Computed values

Task: estimate the DFT (PBEsol) result for Co2Mg4NiZn (space group R-3m).
Answer: formation enthalpy 0.10 eV atom⁻¹

Q: What does r2SCAN meta-GGA give for AlAsGa2Se3 (space group Cm)?
A: The formation enthalpy is -0.72 eV atom⁻¹.

Q: What does DFT (PBEsol) give for NiSiZr (space group P63mc)?
A: The formation enthalpy is -0.93 eV atom⁻¹.

Task: estimate the AM05 result for B2MoNb (space group Amm2).
Answer: formation enthalpy -0.74 eV atom⁻¹

Q: What does vdW-DF-cx give for La2NaS4Tl (space group P2/m) (remark: doubtful: it includes the strain energy of another functional's geometry)?
A: The formation enthalpy is -1.84 eV atom⁻¹.

Task: estimate the DFT (PBEsol) result for ordered Cs1.5K1.5Bi (space group P3m1).
Answer: formation enthalpy -0.39 eV atom⁻¹

Q: What does r2SCAN+SOC give for C2H6Cu (space group P21/c) (remark: doubtful: it includes the strain energy of another functional's geometry)?
A: The formation enthalpy is 0.12 eV atom⁻¹.

Q: What does HSE06 hybrid DFT give for Rh2Al2Sn (space group P-3m1)?
A: The formation enthalpy is -0.83 eV atom⁻¹.

Q: What does HSE06 hybrid DFT give for CdCu2S3SeSn (space group Cc) (remark: doubtful: it includes the strain energy of another functional's geometry)?
A: The formation enthalpy is -0.40 eV atom⁻¹.

Task: estimate the r2SCAN meta-GGA result for AsMoPTa (space group Imm2).
Answer: formation enthalpy -0.64 eV atom⁻¹

Q: What does RPA@PBEsol give for Ti2InN (space group R3m) (remark: doubtful: it includes the strain energy of another functional's geometry)?
A: The formation enthalpy is -1.07 eV atom⁻¹.

Task: estimate the DFT-LDA result for ordered Si0.5Sn0.5 (space group P63/mmc).
Answer: formation enthalpy 0.32 eV atom⁻¹